Simulation summary

monoclinic gallium(III) sulfide, aluminum-for-gallium substitution (site 1 of 2), 1/16 substitution | LDA (remark: doubtful: it includes the strain energy of another functional's geometry) | substitution energy: -1.00 eV
Ta4NbN5 (Cm), V substituting for Ta (site 3 of 4), 1 in 12 | PET-OMAD-S (machine-learned potential) | substitution energy: 0.17 eV
Fe₃Ge (Pm3̄m), beryllium-for-iron substitution, 1/24 substitution | SOGGA (remark: doubtful: it includes the strain energy of another functional's geometry) | substitution energy: 0.31 eV
L12-ordered Fe₃Pt, antimony-for-platinum substitution, 1/8 substitution | HSE06 (remark: doubtful: the cells may be in different spin or electronic states, so their differences needn't come from the stated change) | substitution energy: 1.03 eV
TaS2 (R-3m), Sn substituting for Ta, 1 in 8 | optB88-vdW (remark: doubtful: it includes the strain energy of another functional's geometry) | substitution energy: 3.13 eV
ordered Pt₃Ge₁.₅Si₀.₅ (C2/m), gold-for-platinum substitution (next to 3 Ge, 5 Pt and 2 Si), 1/18 substitution | r2SCAN | substitution energy: 1.01 eV
Sc4PtCu2Ga (R-3m), W substituting for Sc (14-fold site), 1 in 16 | HSE06 | substitution energy: 3.08 eV
rhombohedral potassium niobate (R3m), silver-for-niobium substitution, 1/7 substitution | MACE-MPA-0 (machine-learned potential) | substitution energy: 11.89 eV
AuAlS₂ (Ibam), silicon-for-aluminum substitution, 1/8 substitution | r²SCAN-L (remark: doubtful: it includes the strain energy of another functional's geometry) | substitution energy: 3.23 eV
NbRuCoAg (Pmmm), gold-for-cobalt substitution, 1/8 substitution | MACE-MPA-0 (machine-learned potential) (remark: doubtful: it relaxed to a cell whose proportions differ from the given one's by over 8%) | substitution energy: -0.09 eV
magnesium hexafluorozirconate (Fm3̄m), lutetium-for-zirconium substitution, 1/4 substitution | mBEEF (remark: doubtful: it includes the strain energy of another functional's geometry) | substitution energy: 4.48 eV
Ti2RhPtCu2Al2 (P-4m2), Ga substituting for Pt, 1 in 4 | PET-OMat-S (machine-learned potential) | substitution energy: 1.76 eV
Bi₄Sb₂Se₄Te₅ (P1), silicon-for-antimony substitution (next to 4 Se and 2 Te), 1/4 substitution | rVV10 | substitution energy: 0.74 eV
Cu₄In₃Sn (Pmm2), gallium-for-indium substitution (site 2 of 3), 1/12 substitution | AM05 (remark: doubtful: it includes the strain energy of another functional's geometry) | substitution energy: -0.08 eV
B-Ta2O5 (C2/c), Ce substituting for Ta, 1 in 12 | MACE-MPA-0 (machine-learned potential) | substitution energy: 0.40 eV
NbWAlC (P3̄m1), germanium-for-aluminum substitution, 1/8 substitution | r2SCAN | substitution energy: 0.67 eV
zinc tantalate (P4₂/mnm), zirconium-for-tantalum substitution, 1/8 substitution | r2SCAN (remark: doubtful) | substitution energy: 1.24 eV
cadmium diarsenide (I4₁22), strontium-for-cadmium substitution, 1/16 substitution | r²SCAN+rVV10 (remark: doubtful: it includes the strain energy of another functional's geometry) | substitution energy: -1.67 eV
silica (P6₃22), tellurium-for-silicon substitution, 1/12 substitution | PBEsol | substitution energy: 7.03 eV
Ti2NbSn (Fm-3m), In substituting for Sn, 1 in 8 | PBEsol | substitution energy: 0.67 eV
In₇N₃P₃As (Cm), lead-for-indium substitution (site 3 of 7), 1/14 substitution | PET-OMAD-S (machine-learned potential) | substitution energy: 1.33 eV
D019 MoCo₃, vanadium-for-molybdenum substitution, 1/6 substitution | PBEsol | substitution energy: -0.45 eV
MgCdZn2O4 (Cmmm), N substituting for O (next to 2 Cd, 2 Mg and 2 Zn), 1 in 16 | HSE06 (remark: doubtful: it includes the strain energy of another functional's geometry) | substitution energy: 5.27 eV
gamma-Nb₄N₃ (I4/mmm), cobalt-for-niobium substitution (5-fold site), 1/20 substitution | r2SCAN | substitution energy: 2.13 eV
chalcopyrite CuBS₂, lithium-for-boron substitution, 1/10 substitution | SevenNet-l3i5+D3(BJ) (machine-learned potential) | substitution energy: -0.57 eV
Y₃Tl (R3̄m), indium-for-thallium substitution, 1-in-9 doping, with +0.75% equibiaxial strain parallel to (111) | r2SCAN | substitution energy: -0.40 eV
tetragonal perovskite strontium hafnate, zirconium-for-strontium substitution, 1/8 substitution | LDA (remark: doubtful: it includes the strain energy of another functional's geometry) | substitution energy: 4.87 eV
ordered Cs₀.₅Rb₀.₅ZnP (P3̄m1), barium-for-cesium substitution, 1/4 substitution | PBEsol | substitution energy: -0.36 eV
TiNbMo (P3m1), tungsten-for-molybdenum substitution, 1/9 substitution | MACE-MPA-0 (machine-learned potential) | substitution energy: 0.19 eV
wolframite-type MgWO4 (P2/c), Au substituting for Mg, 1 in 4 | PBEsol | substitution energy: 7.64 eV
chalcopyrite magnesium silicon phosphide (I4̄2d), rhenium-for-magnesium substitution, 1/16 substitution | PBEsol | substitution energy: 3.44 eV
Nb₆WIr (Amm2), tin-for-niobium substitution (site 1 of 4), 1/24 substitution | LDA (remark: doubtful: it includes the strain energy of another functional's geometry) | substitution energy: 0.52 eV